* pristine Cu(111), (cyclopentadienyl)tris(dimethylamido)hafnium adsorbed on a full inhibitor layer of iodoethane (bound by EtI → C2H5* + I*; 2.7 per nm²), less one molecule per cell,, in-plane cell area 1.48 nm²: rev-vdW-DF2//r2SCAN+rVV10 (remark: not checked against measurements) molecular E_ads, negative for exothermic adsorption -0.95 eV
* surface reaction CH3CH2I_ads → CH3CHI_ads + H_ads on single-crystal Ru(0001): r2SCAN+rVV10//rev-vdW-DF2 (remark: the same calculation in rev-vdW-DF2 missed its lab check; only an estimate, as no saddle converged; further bonds break past the saddle; the top lies below the separated reactants or products) forward activation barrier from the adsorbed reactant 0.10 eV, saddle-point energy with respect to the gaseous reactant -1.54 eV
* dissociative electron capture by gaseous CrCl2 to give CrCl + Cl⁻: r2SCAN-D4//ωB97X-D3(BJ) (remark: not checked against measurements) minimum energy thermochemically required for the reaction at 0 K 0.26 eV
* reaction Ni(dmap)* → Ni(CH3N(CH3)CH2C(CH3)O)* + H* on Ni(111), dmap: 1-dimethylamino-2-propoxide: rev-vdW-DF2 (remark: this method puts whole depositions too far uphill) reaction energy relative to isolated adsorbed species, without coadsorbate interactions 0.11 eV
* non-crystalline In–Ga–Zn oxide with [In]:[Ga]:[Zn] = 3:1:2, O atom (neighbours Zn at 1.84 Å (which has 4 O), In at 2.10 Å (5 O), In at 2.13 Å (5 O); 3.04 Å from the defect) at an O vacancy holding one H (charge +1; as H on metal; the missing O was bonded to 2 In and 2 Zn; nearest metals Zn at 1.9 Å, In at 2.1 Å, In at 2.9 Å, Zn at 3.1 Å and Ga at 3.1 Å): HSE06 on r2SCAN geometries (remark: such values missed their lab check; a learned potential made the glass) C_Q (e²qQ/h) of ¹⁷O 5.04 MHz, quadrupolar asymmetry 0.36
* free pair of neutral helium and scandium atoms, lowest potential curve found, separated-atom asymptote set to zero: scalar-relativistic CCSD(T) (remark: not checked against measurements) interatomic potential energy U(r) at r = 2 Å 0.626 eV, interatomic potential energy U(r) at r = 2.2 Å 0.460 eV, interatomic potential energy U(r) at r = 2.4 Å 0.343 eV, interatomic potential energy U(r) at r = 2.6 Å 0.250 eV, interatomic potential energy U(r) at r = 2.8 Å 0.177 eV, interatomic potential energy U(r) at r = 3 Å 0.121 eV
* Ti (space group P6_3/mmc), H bound to a monovacancy: PBEsol on rescaled r2SCAN geometries (remark: not checked against measurements) log₁₀(N_vac/N_host) for a trapped H fraction of 0.5 at T = 100 °C -3.7, log₁₀(N_vac/N_host) for a trapped H fraction of 0.5 at T = 400 °C -2.3, log₁₀(N_vac/N_host) for a trapped H fraction of 0.5 at T = 800 °C -1.7
* non-crystalline In–Ga–Zn oxide with [In]:[Ga]:[Zn] = 4:2:3, Ga atom (bonded to 5 O at 1.87 to 1.99 Å), undefected host, quenched structure no. 6: DFT-r2SCAN (remark: such values missed their lab check; a learned potential made the glass) ⁷¹Ga QCC (C_Q) 14.3 MHz, quadrupolar asymmetry 0.70